Computed values

TlF (thallium fluoride) (P4/nmm)
functional: r2SCAN+rVV10
electrons per atom (filled shells, Tl 6s): 1.7
band centre from the valence band top (filled shells, Tl 6s): -2.52 eV
electrons per atom (filled shells, Tl 6p): 0.7
band centre from the valence band top (filled shells, Tl 6p): -2.89 eV
electrons per atom (filled shells, F 2p): 5.6
band centre from the valence band top (filled shells, F 2p): -2.75 eV

Sr₃Au₂Ge₂ (C2/m)
functional: DFT (r2SCAN)
interband ε2 (3 eV): 8.5
interband ε2 (5 eV): 5.7

Na₂LiHgCl₅ (Cmc2₁)
functional: r2SCAN+rVV10
mean Bader basin volume (Na): 10.1 Å³
mean Bader basin volume (Li): 3.5 Å³
mean Bader basin volume (Hg): 19.4 Å³
mean Bader basin volume (Cl): 31.7 Å³

Ca₃LaPt₂ (Pmc2₁)
functional: DFT (r2SCAN)
energy of formation: -0.82 eV/atom

KLaP₂Se₆ (P2₁/c)
functional: r2SCAN+rVV10
nearest neighbours (P–Se): 2.16 Å
nearest neighbours (La–Se): 3.10 Å
nearest neighbours (K–Se): 3.29 Å

Ag₂TcF₇ (C2/c)
functional: DFT (r2SCAN)
volume: 13.8 Å³/atom

BaAl₂H₈ (barium tetrahydroaluminate) (R3̄m)
functional: hybrid DFT (HSE06)
calculated least direct gap: 5.17 eV
calculated band gap with spin-orbit coupling: 4.84 eV

CsRbNpS₃ (C2/c)
functional: r2SCAN+rVV10
quadrupole coupling size (Rb): 12.7 MHz
highest NQR line (Rb): 6.70 MHz

CsCuCl₂F (I4/mmm)
functional: r2SCAN+U+rVV10
net moment: 0.00 μB/atom

Mg₇Rh₂In₂ (Immm)
functional: DFT (r2SCAN)
energy of formation: -0.29 eV/atom

C₁₃H₁₃NOS (Pc)
functional: r2SCAN+rVV10
mean Bader charge (C): 0.03 e
mean Bader charge (H): 0.16 e
mean Bader charge (O): -1.23 e
mean Bader charge (N): -1.23 e
mean Bader charge (S): 0.00 e

La₄AuTe₃ (Cmmm)
functional: r2SCAN+rVV10
elastic constant (C44): 14.9 GPa
elastic constant (C55): 49.9 GPa
elastic constant (C66): 16.9 GPa